* SnZrSe4 [P2/m, No. 10]: MACE-MPA-0 (machine-learned potential) (remark: doubtful: it includes the strain energy of another functional's geometry) ΔE_mix vs. R-3m SnSe2 and R-3m ZrSe2 50.59 meV atom⁻¹